| Formula | Case | Functional | Remark | Silicon 2p3/2 ionisation energy referred to the adsorbate-free surface's vacuum level after calibration against a single measured line [eV] | Si 2p3/2 core-level shift with respect to the substrate line [eV] |
|---|---|---|---|---|---|
| bare Si(100), with buckled dimers (p(2×2)) | surface Si atom (bonded to 3 Si, and to B of the adsorbate; 0.2 Å below the adsorbate-free surface's top heavy atom) beside intact adsorbed BCl3, coverage 0.85 per nm² | HSE06 ΔSCF on r2SCAN+rVV10 geometries | its lab check passed, but had no case like this; at best metastable, as a reacted form is lower | 104.07 | -0.23 |
| a-SiO2 (4.1 OH/nm²) | Si atom (in a molecule with no bond to the surface; bonded to 3 Cl and Si; one of 2 alike) of intact adsorbed Si2Cl6, 0.69 nm⁻² coverage | HSE06 ΔSCF on r2SCAN+rVV10 geometries | its lab check passed, but had no case like this; one small patch, and a learned potential made the glass; the surface is metastable, as it has a lower form | 108.74 | -0.17 |